Computed values

formula  symmetry  system  functional  remark  result
CaMgSbI  -  Bi dopant on a Ca site in a sheet, sublattice concentration 1/8  HSE06  doubtful  vacuum work function 4.32 eV
Zr$_{2}$Te(100) surface  C2/m  22.8 Å thin film  vdW-DF3-opt1  doubtful: it includes the strain energy of another functional's geometry  surface energy σ 0.95 J m⁻²
MoRh(110) surface  P4/mmm  11.5 Å thin film  r²SCAN  -  mean density of states in a window of roughly ±0.2 eV centred on E$_{F}$ 0.823 states/eV per atom
Y$_{3}$CoAl$_{3}$Sn$_{2}$(10$\bar{1}$0) surface  P$\bar{6}$2m  6.2 Å thin film  MACE-MPA-0 (machine-learned potential)  -  surface energy σ 0.97 J m⁻²